Calculated properties

PBEsol on HSE06 geometries gives a defect pair of substitutional As on the N site and substitutional Fe on the Ga site in GaN (gallium nitride) (charge +2, spin 5/2, about Cs symmetry, nucleus: Ga with 3 N at 1.89 to 1.90 Å and 1 As at 2.42 Å, 4.0 Å from the atom with the most spin, mean of 2 alike) (remark: a state with opposed spins is lower; not HSE06's ground state; not a gapped ground state in this method) a CQ(⁶⁹Ga) of 41.2 MHz and a local spin population from Voronoi analysis of 0.034 electrons.

DD-PBE0 on HSE06 geometries predicts that Fe on Ga's site next to Mg on Ga's site in beta-Ga2O3 (C2/m) (charge +1, spin 3/2, on the Ga site with 6 O at a mean 2.00 Å and the Ga site with 6 O at a mean 2.00 Å, about C1 symmetry, nucleus: Ga with 6 O at 1.92 to 2.12 Å, 3.09 Å from the atom with the most spin) (remark: the ground state is unsure) has a CQ(⁶⁹Ga) of 18.0 MHz and a local spin population from Voronoi analysis of 0.003 electrons.